| compound | space group | method | remark | result | measured |
|---|---|---|---|---|---|
| P63mc CdS(11-20) with a P63/mmc VP(10-10) overlayer | - | r2SCAN+rVV10 | - | shortest nearest-neighbor distance across the interface 2.13 Å; potential step due to the interface dipole -0.0936 eV | - |
| Cmcm AgCuS(110) on Fd-3m C(100), fit 2 | - | r2SCAN+rVV10 | - | shortest nearest-neighbor distance across the interface 1.89 Å; potential step due to the interface dipole -0.476 eV | - |
| MgTaN2 | P63/mmc, No. 194 | r2SCAN | - | density ρ 9.37 g/cc; decomposition energy (negative if stable) 68 meV atom⁻¹; E_coh per atom 6.11 eV per atom; N(EF) 0.22 per eV per atom | - |
| Pm-3m BaSnO3(110) with a F-43m CdSe(110) overlayer, fit 2 | - | r2SCAN+rVV10 | - | work of separation 1.16 J/m²; shortest nearest-neighbor distance across the interface 2.31 Å; potential step due to the interface dipole 0.333 eV | - |
| Ta3In | P4/mmm, No. 123 | r2SCAN+rVV10 | - | r2SCAN+rVV10 work of adhesion to MgO(001) 0.84 J/m² | - |
| P-3m1 Hf2N2S(0001) with a Pmn21 Cu2ZnSiS4(010) overlayer | - | r2SCAN+rVV10 | - | work of separation 1.04 J/m²; shortest nearest-neighbor distance across the interface 1.97 Å; potential step due to the interface dipole -0.128 eV | - |
| V/ZnSe(110) metal-semiconductor junction | - | r2SCAN with HSE06 band edges | this method failed a lab check: a barrier's change between two contacts on one III–V crystal; this method failed a lab check: a barrier's change between two nitrides or other such compounds on Si or Ge | n-type barrier height 0.496 eV; p-type barrier height 1.79 eV | - |
| In0.25Al0.75P0.875Sb0.125/Ge, strained to Ge (110) | - | HSE06+SOC | - | valence-band offset (In0.25Al0.75P0.875Sb0.125 minus Ge) -0.945 eV; calculated band gap of In0.25Al0.75P0.875Sb0.125 1.69 eV; calculated band gap of Ge 0.716 eV | - |
| La/AlAs(110) metal-semiconductor junction | - | r2SCAN with HSE06 band edges | this method failed a lab check: a barrier's change between two contacts on one III–V crystal; this method failed a lab check: a barrier's change between two nitrides or other such compounds on Si or Ge | n-type barrier height 0.620 eV; p-type barrier height 1.37 eV | - |
| Fm-3m KCl(100) with a P63/mmc Ti2AlN(0001) overlayer, fit 2 | - | r2SCAN+rVV10 | - | shortest nearest-neighbor distance across the interface 2.54 Å; potential step due to the interface dipole 3.12 eV | - |
| I41/amd YSi2(103)/Cmm2 V2MoO8(100) Schottky contact | - | r2SCAN+rVV10 with HSE06 band edges | this method failed a lab check: a barrier's change between two metals on one substrate | n-type barrier height -0.0223 eV; p-type barrier height 1.97 eV | - |
| BaSnS3 | P21/c, No. 14 | HSE06 | - | HSE06 conduction-band complexity factor 2.5; smallest principal electron effective mass (HSE06) 0.45 m_0; HSE06 conduction-band effective mass in the heavy-mass direction 2.39 m_0; minimum vertical separation between the two lowest conduction bands near the CBM (HSE06) 0.00 eV; assured electron complexity factor (HSE06) 2.5; assured electron density-of-states effective mass (HSE06) 1.69 m_0 | - |
| C2/m Ga2O3(100) with a P42/mnm MoO2(100) overlayer | - | r2SCAN+rVV10 | - | shortest nearest-neighbor distance across the interface 2.46 Å; potential step due to the interface dipole -0.277 eV | - |
| antiperovskite Er3AlC (210) surface | - | r2SCAN | - | specific surface energy 1.66 J/m² | - |
| Im-3m Mo(100) with a Fm-3m NbC(100) overlayer | - | r2SCAN+rVV10 | - | work of separation 5.59 J/m²; shortest nearest-neighbor distance across the interface 2.08 Å; contact potential difference -0.164 eV | - |
| P6/mmm YbSi2(11-21) on R-3m Ba3V2O8(01-15) | - | r2SCAN+rVV10 with HSE06 band edges | this method failed a lab check: a barrier's change between two metals on one substrate | n-type barrier height 0.573 eV; p-type barrier height 4.77 eV | - |
| P63/mmc YCuO2(11-22) on I-42d AgAlSe2(101) | - | r2SCAN+rVV10 | - | work of separation 1.69 J/m²; shortest nearest-neighbor distance across the interface 1.75 Å; potential step due to the interface dipole -1.17 eV | - |
| Pnnm CaBr2(100) with a P-3m1 SrMg2Bi2(0001) overlayer, fit 2 | - | r2SCAN+rVV10 | - | work of separation 0.406 J/m²; shortest nearest-neighbor distance across the interface 2.58 Å; potential step due to the interface dipole -1.57 eV | - |
| F-43m GaP(111)B with a Fm-3m Au(111) overlayer | - | r2SCAN+rVV10 | - | shortest nearest-neighbor distance across the interface 2.37 Å; potential step due to the interface dipole -0.442 eV | - |
| P42/mnm TaO2(110) on Pm-3m PbTiO3(100) | - | r2SCAN+rVV10 | - | shortest nearest-neighbor distance across the interface 1.91 Å; potential step due to the interface dipole 0.541 eV | - |
| Ho/GaAs(100) metal-semiconductor junction | - | r2SCAN | - | interfacial energy per unit area (γ_int) -3.41 J/m² | - |
| Y4Ga2O | I4/mmm, No. 139 | r2SCAN | - | rigidity modulus 52 GPa; modulus of elasticity 127 GPa | - |
| P21/m Pt6Si5(001) on P63/mmc Ru(0001) | - | r2SCAN+rVV10 | - | work of separation 4.58 J/m²; shortest nearest-neighbor distance across the interface 2.32 Å; contact potential difference 0.333 eV | - |
| P4/mcc NbTe4(110) with a P63/mmc Ti2GaN(10-10) overlayer | - | r2SCAN+rVV10 | - | work of separation 0.923 J/m²; shortest nearest-neighbor distance across the interface 2.65 Å; contact potential difference -0.0436 eV | - |
| β-(In0.25Ga0.75)2O3/β-Ga2O3, strained to β-Al0.5In0.5GaO3 (001) | - | a dielectric-dependent hybrid+SOC | this method failed a lab check: barrier for holes | valence-band offset (β-(In0.25Ga0.75)2O3 minus β-Ga2O3) -0.0200 eV | - |
| Fm-3m LaH2(111) on Pmc21 AlGaN2(010) [wurtzite (10-10)] | - | r2SCAN+rVV10 with HSE06 band edges | this method failed a lab check: a barrier's change between two metals on one substrate | n-type barrier height 1.73 eV; p-type barrier height 2.66 eV | - |
| film of Fd-3m Si(111) on P41212 SiO2(101) | - | r2SCAN+rVV10 with HSE06 band edges | - | valence-band offset (Si minus SiO2) 4.17 eV; conduction-band offset (Si minus SiO2) -2.27 eV | the interface of SiO2 with Si: valence band offset = 4.7 eV (Si's edge is the higher), conduction band offset = 3.15 eV (SiO2's edge is the higher, 298 K, internal photoemission) |
| LaOCl on BiITe | - | r2SCAN+rVV10 with HSE06 band edges | - | conduction-band offset (LaOCl minus BiITe) 2.45 eV | - |
| HfZrC | Imma, No. 74 | r2SCAN | - | incompressibility 142 GPa | - |
| P63/mmc WSe2(0001) with a Pnma BaH2(100) overlayer | - | r2SCAN+rVV10 | - | work of separation 0.355 J/m²; shortest nearest-neighbor distance across the interface 2.80 Å; potential step due to the interface dipole -0.148 eV | - |
| Pnma Pd3B(001) with a P4/mmm TaRu(101) overlayer | - | r2SCAN+rVV10 | - | work of separation 4.30 J/m²; shortest nearest-neighbor distance across the interface 2.08 Å; contact potential difference -0.384 eV | - |
| β-(In0.125Ga0.875)2O3/β-Al0.75In0.25GaO3, strained to β-Ga2O3 (010) | - | a dielectric-dependent hybrid+SOC | this method failed a lab check: barrier for holes | valence-band offset (β-(In0.125Ga0.875)2O3 minus β-Al0.75In0.25GaO3) -0.0368 eV | - |